When Ag2Cu3 (space group R-3m, rhombohedral) is calculated with HSE06, the K0 is 106 GPa. We ran GGA-PBEsol on Ti7Cr6 (space group R-3m) and found that its theoretical band gap Eg is 0.0 eV. We ran GGA-PBEsol on Y3BiO6 (space group R-3) and found that its polycrystalline shear modulus in the Voigt-Reuss-Hill approximation is 54.50 GPa, its VRH-averaged elastic modulus E is 144.7 GPa, its second-order elastic constant C11 is 215.4 GPa, its second-order elastic constant C12 is 87.61 GPa and its second-order elastic constant C13 is 113.5 GPa. We ran HSE06 on AgAlSiTe2Se2 (space group C2, monoclinic) (C2 order with 33% unlike pairs) and found that its theoretical band gap Eg is 2.1 eV.